* Cs3MnCl5 [I4/mcm]: DFT-PBEsol net magnetic moment μ 0.6 μB/atom
* hexagonal PtNi₇ [P-6m2], +1% [11-20] uniaxial strain: DFT-r2SCAN net magnetic moment μ 0.7 μB/atom
* CoPtAgAl3 [I4/mmm], on the lattice of CoNiAgAl3: PBEsol+SOC net magnetic moment μ 0.1 μB/atom
* cubic UPt₄Sn [F-43m]: PBEsol+SOC net magnetic moment μ 0.3 μB/atom
* cubic La₂FeAlSe₆ [Fm-3m]: AM05 net magnetic moment μ 0.3 μB/atom
* tetragonal Gd₂MoO₂ [I4/mmm], +2% [001] uniaxial strain: DFT-PBEsol net magnetic moment μ 3.6 μB/atom
* VSnO4 [I41md], spins parallel: DFT (LDA) (remark: doubtful: the cell isn't fully relaxed) net magnetic moment μ 0.2 μB/atom
* Na2CrF6 [P-3]: PBE+U net magnetic moment μ 0.2 μB/atom
* tetragonal Pu₃Pb [P4mm]: HSE12s net magnetic moment μ 0.0 μB/atom
* orthorhombic MnFe₂PdNi₂ [Pmmm], at a pressure of 4.5 GPa: BEEF-vdW net magnetic moment μ 0.0 μB/atom
* monoclinic TiVPtS₆ [Cm], -1% isotropic strain within the (010) plane: r²SCAN+rVV10 net magnetic moment μ 0.1 μB/atom
* Tl2RuCl2Br4 [C2/m], -0.75% biaxial strain in the (010) plane: DFT-HSE06 net magnetic moment μ 0.2 μB/atom
* Fe6TeSSe [Cm]: DFT-PBEsol net magnetic moment μ 1.0 μB/atom
* trigonal CaFeTeO₆ [P312], parallel spin alignment: TASK net magnetic moment μ 0.4 μB/atom
* VPtTe4 [P2/m]: HSE06+D3(BJ) net magnetic moment μ 0.3 μB/atom
* α-oxygen (O): HISS net magnetic moment μ 1.0 μB/atom
* trigonal Sr₂YFe₃O₉ [P-3m1]: DFT-PBEsol net magnetic moment μ 0.6 μB/atom
* W2VS4Se2 [P3m1], spins ferromagnetic: HSE06+D3(BJ) net magnetic moment μ 0.1 μB/atom
* trigonal MoSn₃Te₈ [P3m1]: DFT (LDA) (remark: doubtful) net magnetic moment μ 0.1 μB/atom
* BaAu2VSe4 [I222], spins alternating (110) planes: DFT-PBEsol net magnetic moment μ 0.0 μB/atom
* rhombohedral Cu₃CdHfO₆ [R3m]: vdW-DF-C09 net magnetic moment μ 0.0 μB/atom
* rhombohedral TiW₂Mo₃Co₇ [R3m]: DFT-PBEsol net magnetic moment μ 0.1 μB/atom
* AlB2-type CrB₂, -0.5% [0001] uniaxial strain: DFT-PBEsol net magnetic moment μ 0.0 μB/atom
* CoNi7 [I4/mmm]: DFT (LDA) net magnetic moment μ 0.7 μB/atom
* monoclinic UCu₂P₂O₁₀ [C2/m]: PBEsol+SOC net magnetic moment μ 0.0 μB/atom
* tetragonal Co₂AgCu₃ [P4/mmm]: DFT-PBEsol net magnetic moment μ 0.6 μB/atom
* D03-ordered Fe₃Al, -0.75% [110] uniaxial strain: DFT-HSE06 net magnetic moment μ 2.0 μB/atom; vs measured: unstrained Fe3Al (Fm-3m): saturation moment per atom = 1.3 μB
* FeRhAl2 [P4/mmm], on the lattice of FeCoAl2: DFT-HSE06 net magnetic moment μ 0.0 μB/atom
* monoclinic UV₂O₆ [C2/m]: DFT-r2SCAN net magnetic moment μ 0.4 μB/atom
* cubic PuSi₃ [Pm-3m]: DFT-PBEsol (remark: not the ground state) net magnetic moment μ 1.1 μB/atom
* tetragonal Cs₄CrTe₄ [I-42m]: DFT (LDA) net magnetic moment μ 0.2 μB/atom
* orthorhombic VO₂ [Fmm2], in the TaO₂ lattice: DFT-r2SCAN net magnetic moment μ 0.3 μB/atom